PET-OMat-S (machine-learned potential) gives V5Cu (Cmmm) a G_VRH of 45.39 GPa, a Young's modulus (Voigt–Reuss–Hill average) of 124.7 GPa, a Poisson's ratio from the Hill-averaged bulk and shear moduli of 0.374, a longitudinal acoustic velocity (polycrystalline average) of 5.814 km/s, a S-wave velocity of the polycrystalline material of 2.610 km/s and a θ_D^el of 370.7 K.
PET-OMAD-S (machine-learned potential) gives Sc3AuIn2Al3 (P-62m) a G_VRH of 46.99 GPa, a Young's modulus (Voigt–Reuss–Hill average) of 119.2 GPa, a C11 of 135.2 GPa, a C12 of 52.12 GPa, a C13 of 65.38 GPa and a C33 of 135.1 GPa.
PET-MAD-S 1.6 (machine-learned potential) gives Mg2HgSn (Fm-3m) a G_VRH of 1.99 GPa, a Young's modulus (Voigt–Reuss–Hill average) of 5.90 GPa, a C11 of 59.11 GPa, a C12 of 44.77 GPa, a C44 of 0.51 GPa and a Poisson's ratio from the Hill-averaged bulk and shear moduli of 0.480.
SevenNet-l3i5 (machine-learned potential) predicts that orthorhombic Ti2ZrO (Imma, #74) (remark: doubtful: the cells may differ in a second way, such as a distortion that only some of them made, so their differences needn't come from the stated change) has a G_VRH of 37.63 GPa, a Young's modulus (Voigt–Reuss–Hill average) of 100.8 GPa, a highest Gamma-point phonon wavenumber of the calculated cell of 402.6 cm-1 and an excess enthalpy over a mechanical mixture of R-3c Zr3O and R-3c Ti3O of 5.984 meV atom⁻¹.
PET-OMAD-S (machine-learned potential) predicts that hexagonal Nb2Ge (P-62m, #189) has a G_VRH of 65.20 GPa, a Young's modulus (Voigt–Reuss–Hill average) of 173.8 GPa, a C11 of 257.7 GPa, a C12 of 148.8 GPa, a C13 of 128.2 GPa and a C33 of 241.1 GPa.
DFT-PBEsol predicts that MgZnSe2 (Pmn21) has a G_VRH of 16.38 GPa, a Young's modulus (Voigt–Reuss–Hill average) of 43.55 GPa, a Poisson's ratio from the Hill-averaged bulk and shear moduli of 0.329, a longitudinal acoustic velocity (polycrystalline average) of 3.714 km/s and a S-wave velocity of the polycrystalline material of 1.874 km/s.
EAM (force field) predicts that orthorhombic Pd7Fe2 (Fmmm, #69) has a G_VRH of 55.70 GPa, a Young's modulus (Voigt–Reuss–Hill average) of 152.5 GPa, a Poisson's ratio from the Hill-averaged bulk and shear moduli of 0.369, a longitudinal acoustic velocity (polycrystalline average) of 4.892 km/s, a S-wave velocity of the polycrystalline material of 2.228 km/s and a θ_D^el of 309.6 K.
PET-MAD-S 1.6 (machine-learned potential) predicts that hexagonal WTi2C2Si (P-6m2, #187) has a G_VRH of 109.6 GPa, a Young's modulus (Voigt–Reuss–Hill average) of 278.3 GPa, a C11 of 313.3 GPa, a C12 of 117.8 GPa, a C13 of 161.2 GPa and a C33 of 307.1 GPa.
DFT-PBEsol gives Ba3NiO4 (I4/mmm) a G_VRH of 37.60 GPa, a Young's modulus (Voigt–Reuss–Hill average) of 99.39 GPa, a C11 of 203.3 GPa, a C12 of 110.7 GPa and a C13 of 39.23 GPa.
DFT (r2SCAN) gives CdAs2 (I4122) a G_VRH of 22.03 GPa, a Young's modulus (Voigt–Reuss–Hill average) of 56.81 GPa, a C11 of 52.92 GPa, a C12 of 38.93 GPa, a C13 of 34.27 GPa and a C33 of 92.44 GPa.
SevenNet-l3i5 (machine-learned potential) gives monoclinic Mg2Ge3O8 (C2/m, #12) a G_VRH of 60.10 GPa, a Young's modulus (Voigt–Reuss–Hill average) of 157.4 GPa, a Poisson's ratio from the Hill-averaged bulk and shear moduli of 0.310, a longitudinal acoustic velocity (polycrystalline average) of 6.821 km/s, a S-wave velocity of the polycrystalline material of 3.582 km/s and a θ_D^el of 540.2 K.
DFT (LDA) predicts that Ca2MoSeO8 (I-4) has a G_VRH of 45.84 GPa, a Young's modulus (Voigt–Reuss–Hill average) of 119.2 GPa, a highest Gamma-point phonon wavenumber of the calculated cell of 881.8 cm-1, an excess enthalpy over a mechanical mixture of I41/a CaMoO4 and I41/a CaSeO4 of -4.434 meV atom⁻¹, a Poisson's ratio from the Hill-averaged bulk and shear moduli of 0.301 and a longitudinal acoustic velocity (polycrystalline average) of 6.024 km/s.
DFT-PBEsol predicts that tetragonal Al4NP2Sb (P-4m2, #115) has a G_VRH of 41.82 GPa, a Young's modulus (Voigt–Reuss–Hill average) of 108.5 GPa, a C11 of 158.5 GPa, a C12 of 60.97 GPa, a C13 of 67.98 GPa and a C33 of 106.1 GPa.
PET-MAD-S 1.6 (machine-learned potential) predicts that orthorhombic Ti3WCN (Amm2, #38) has a G_VRH of 104.2 GPa, a Young's modulus (Voigt–Reuss–Hill average) of 271.6 GPa, a Poisson's ratio from the Hill-averaged bulk and shear moduli of 0.303, a longitudinal acoustic velocity (polycrystalline average) of 6.853 km/s, a S-wave velocity of the polycrystalline material of 3.640 km/s and a θ_D^el of 522.7 K.
PET-OMAD-S (machine-learned potential) predicts that tetragonal WTa3 (P4/mmm, #123) has a G_VRH of 29.53 GPa, a Young's modulus (Voigt–Reuss–Hill average) of 84.42 GPa, a C11 of 240.9 GPa, a C12 of 172.2 GPa, a C13 of 183.0 GPa and a C33 of 232.4 GPa.
PET-MAD-S 1.6 (machine-learned potential) gives tetragonal ordered Ba0.5Ca0.5WO4 (I-4, #82) a G_VRH of 29.57 GPa, a Young's modulus (Voigt–Reuss–Hill average) of 78.28 GPa, a highest Gamma-point phonon wavenumber of the calculated cell of 939.0 cm-1, an excess enthalpy over a mechanical mixture of I41/a CaWO4 and I41/a BaWO4 of 34.26 meV atom⁻¹, a Poisson's ratio from the Hill-averaged bulk and shear moduli of 0.324 and a longitudinal acoustic velocity (polycrystalline average) of 4.260 km/s.